According to PBE, a 2D slab of tungsten diselenide (WSe₂) (ε_biax = +1% in plane) has an EA of 3.66 eV.
At the PBEsol level, SrLi (No. 221) shows a volume per atom of 36.9 Å³/atom.